A surface Ir atom (bonded to 9 Ir, and to Cl of the adsorbate; level with the adsorbate-free surface's top heavy atom; one of 6 alike) beside the adsorbed product of the step MoO2Cl* → MoO2* + Cl* (earlier: MoO2Cl2 dissociates at its bond to Cl) on clean Ir(111) (at a coverage of 0.98/nm²) was studied in r2SCAN on r2SCAN+rVV10 geometries (remark: the product may have lower forms), where its Q_Bader of Ir (ground state) equals 0.08 e, its Bader charge of Ir with the core hole (hole charge included) equals -0.08 e and its CLS_max − CLS_min for Ir 4f7/2 over like atoms (initial state) equals 0.10 eV.